When monoclinic Br$_{6}$Ge$_{2}$Pb (space group No. 12) is calculated with Hartree-Fock, the calculated smallest valence-to-conduction band gap at the same k-point is 8.717 eV. When BaSr3O4 (space group Pm-3m) is calculated with LC-ωPBE, the calculated smallest valence-to-conduction band gap at the same k-point is 9.265 eV. When tetragonal ordered FrNa$_{0.5}$Li$_{0.5}$Se (space group No. 115) (+3% strain along [100], no Poisson relaxation) is calculated with sX-LDA, the calculated smallest valence-to-conduction band gap at the same k-point is 2.144 eV and the 50th-percentile optical transition energy is 5.659 eV. We ran DFT-HSE06 on monoclinic ordered Ba$_{0.2}$Ca$_{0.8}$Te$_{0.6}$Se$_{0.4}$ (space group No. 8) (+2.4% biaxial strain parallel to (010)) and found that its calculated smallest valence-to-conduction band gap at the same k-point is 2.706 eV, its hole eff. mass (directional harmonic avg.) is 0.388 m_e, its strain energy per atom is 8.687 meV per atom and its half-trace of the in-plane stress tensor (compression negative) is 1.756 GPa. We ran GW (G₀W₀@r2SCAN) on monoclinic Au$_{2}$InLaO$_{4}$ (space group No. 12) and found that its calculated smallest valence-to-conduction band gap at the same k-point is 2.787 eV. We ran DFT-HSE06 on tetragonal BiIn$_{2}$Pd$_{4}$SbZr$_{4}$ (space group No. 82) ((001) plane strained biaxially by +1.5%, remaining dimensions unchanged) and found that its calculated smallest valence-to-conduction band gap at the same k-point is 0.604 eV, its strain energy per atom is 7.738 meV per atom and its half-trace of the in-plane stress tensor (compression negative) is 3.913 GPa. When monoclinic HgN$_{3}$ (space group No. 14) is calculated with HSE06+D3, the calculated smallest valence-to-conduction band gap at the same k-point is 3.626 eV. When trigonal Ag$_{3}$LaSb$_{2}$ (space group No. 164) (+1.12% shear, axes [1$\bar{1}$00] and [11$\bar{2}$0]) is calculated with DFT-HSE06 (remark: doubtful: the gap is so narrow that the bands may be crossed or inverted), the calculated smallest valence-to-conduction band gap at the same k-point is 0.753 eV. We ran N12-SX on tetragonal CaO$_{3}$Sn (space group No. 127) and found that its calculated smallest valence-to-conduction band gap at the same k-point is 4.361 eV and its 50th-percentile optical transition energy is 10.61 eV. We ran evGW0@PBEsol on orthorhombic ordered Ga$_{0.4}$Al$_{0.6}$P$_{0.2}$As$_{0.8}$ (space group No. 44) and found that its calculated smallest valence-to-conduction band gap at the same k-point is 2.037 eV. When chalcopyrite GeP$_{2}$Zn (-1% biaxial strain parallel to (110)) is calculated with DFT-HSE06, the calculated smallest valence-to-conduction band gap at the same k-point is 1.964 eV, the hole eff. mass (directional harmonic avg.) is 0.248 m_e, the strain energy per atom is 2.302 meV per atom and the half-trace of the in-plane stress tensor (compression negative) is -1.871 GPa. Measurements on unstrained GeP2Zn (chalcopyrite, I-42d) find a smallest direct gap of 2.37 eV (298 K) and a hole mass of 0.5 m_e. When trigonal ordered In$_{0.25}$Ga$_{0.75}$P (space group No. 156) (-1% biaxial strain parallel to (10$\bar{1}$0)) is calculated with HSEsol, the calculated smallest valence-to-conduction band gap at the same k-point is 1.563 eV. We ran DD-r2SCANH on triclinic NO$_{2}$ (space group No. 2) (4.5 GPa) and found that its calculated smallest valence-to-conduction band gap at the same k-point is 5.984 eV. We ran DD-RSH-CAM on Bi2LaInO6 (space group R3) and found that its calculated smallest valence-to-conduction band gap at the same k-point is 4.847 eV and its 50th-percentile optical transition energy is 8.175 eV. We ran HSE06+D3 on triclinic C$_{6}$H$_{10}$Br$_{2}$HgN$_{2}$S$_{4}$ (space group No. 2) (3 GPa) and found that its calculated smallest valence-to-conduction band gap at the same k-point is 3.986 eV. When orthorhombic N$_{2}$O (space group No. 62) (+2.25% shear, axes [001] and [100]) is calculated with HSE06+D3, the calculated smallest valence-to-conduction band gap at the same k-point is 7.730 eV, the hole eff. mass (directional harmonic avg.) is 3.648 m_e, the strain energy per atom is 0.123 meV per atom and the shear stress τ is 0.079 GPa. We ran DFT-PBEsol on monoclinic AsCaCd (space group No. 12) (constrained to the CaZnAs lattice) and found that its calculated smallest valence-to-conduction band gap at the same k-point is 0.948 eV. We ran r2SCAN+D3(BJ) on C3H9ClSi (space group P21/m) (+1% biaxial strain in the (100) plane) and found that its calculated smallest valence-to-conduction band gap at the same k-point is 6.452 eV. We ran HSE06+D3(BJ) on alpha-O$_{2}$Se (+6.75% shear, axes [110] and [001]) and found that its calculated smallest valence-to-conduction band gap at the same k-point is 5.256 eV and its 50th-percentile optical transition energy is 8.547 eV. When trigonal Ba$_{2}$O$_{9}$SnSrZr$_{2}$ (space group No. 164) is calculated with GW (G₀W₀@r2SCAN), the calculated smallest valence-to-conduction band gap at the same k-point is 5.936 eV. When monoclinic BaO$_{11}$Sb$_{2}$Ta$_{2}$ (space group No. 8) (constrained to the SrTa$_{2}$Sb$_{2}$O$_{11}$ lattice) is calculated with vdW-DF-cx, the calculated smallest valence-to-conduction band gap at the same k-point is 2.129 eV. When inverse perovskite GeOSr$_{3}$ (space group No. 62) (uniaxial strain ε = +1.2% along [010]) is calculated with PBEsol0 (remark: doubtful: the k-mesh, or the interpolation on it, may be too coarse), the calculated smallest valence-to-conduction band gap at the same k-point is 1.389 eV. We ran DFT-HSE06 on tetragonal AlBiHfPt$_{2}$Zr (space group No. 82) (+2% strain along [001], no Poisson relaxation) and found that its calculated smallest valence-to-conduction band gap at the same k-point is 1.181 eV. When α-CdO$_{4}$U (+4.5% biaxial strain parallel to (0001)) is calculated with DFT-HSE06, the calculated smallest valence-to-conduction band gap at the same k-point is 3.667 eV and the hole eff. mass (directional harmonic avg.) is 2.412 m_e. When tetragonal AlF$_{6}$Na$_{3}$ (space group No. 139) (10 GPa) is calculated with TPSS, the calculated smallest valence-to-conduction band gap at the same k-point is 6.183 eV. We ran v2-sregTM on monoclinic AlO$_{4}$W (space group No. 12) (-1.2% biaxial strain parallel to (001)) and found that its calculated smallest valence-to-conduction band gap at the same k-point is 1.262 eV. We ran RS-DDH on triclinic KO$_{4}$Se (space group No. 2) and found that its calculated smallest valence-to-conduction band gap at the same k-point is 7.527 eV. When monoclinic Cd$_{2}$O$_{8}$Pd$_{2}$Pt (space group No. 12) is calculated with DFT-HSE06, the calculated smallest valence-to-conduction band gap at the same k-point is 2.719 eV. When orthorhombic BeCd$_{3}$Se$_{2}$Te$_{2}$ (space group No. 25) (constrained to the BeZn$_{3}$Se$_{2}$Te$_{2}$ lattice) is calculated with DFT-HSE06, the calculated smallest valence-to-conduction band gap at the same k-point is 2.118 eV. When monoclinic ordered PbCd$_{2}$Se$_{1.5}$Te$_{1.5}$ (space group No. 8) (3 GPa) is calculated with DFT-HSE06, the calculated smallest valence-to-conduction band gap at the same k-point is 1.746 eV and the hole eff. mass (directional harmonic avg.) is 0.640 m_e. When hexagonal GeO (space group No. 186) is calculated with DFT-HSE06, the calculated smallest valence-to-conduction band gap at the same k-point is 2.889 eV. When rhombohedral Bi$_{2}$O$_{6}$SrTi (space group No. 146) (6 GPa) is calculated with DFT-HSE06, the calculated smallest valence-to-conduction band gap at the same k-point is 4.030 eV and the hole eff. mass (directional harmonic avg.) is 2.322 m_e.